Simulation summary

Compound & Space group & Method & Formation energy [eV per atom] \\
\hline
GaSbO₄ & P2/c, no. 13 & DFT (r2SCAN) & -1.8 \\